First-principles data

[r²SCAN+rVV10] NiAs-type IrSb: mean atomic volume = 19.4 Å³ per atom